HSE06 ΔSCF on r2SCAN+rVV10 geometries predicts that a surface Si atom (bonded to 3 N, and to C of the adsorbate; 0.2 Å below the adsorbate-free surface's top heavy atom) beside intact adsorbed HfCp(NMe2)3 on bare β-Si3N4(0001) (coverage 0.67 per nm²) (remark: its lab check passed, but had no case like this; the surface is metastable, as it has a lower form; partly dissociated, with a bond stretched by over 18%; at best metastable, as a reacted form is lower) has a Si 2p3/2 core-level binding energy (CLBE, from the surface's pre-adsorption vacuum level, aligned to one measured peak) of 106.74 eV and a silicon 2p3/2 core-electron binding energy shift (ΔCEBE) from the same level in the substrate of -0.07 eV.
HSE06 ΔSCF on r2SCAN+rVV10 geometries predicts that a surface Si atom (bonded to 3 Ge, and to N of the adsorbate; 0.3 Å below the adsorbate-free surface's top heavy atom) beside intact adsorbed SiMe3(NHSiMe3) on pristine Si0.5Ge0.5(100) with buckled dimers in a p(2×2) arrangement (coverage 0.82 per nm²) (remark: its lab check passed, but had no case like this; one random arrangement of the alloy) has a Si 2p3/2 core-level binding energy (CLBE, from the surface's pre-adsorption vacuum level, aligned to one measured peak) of 105.06 eV and a silicon 2p3/2 core-electron binding energy shift (ΔCEBE) from the same level in the substrate of 0.83 eV.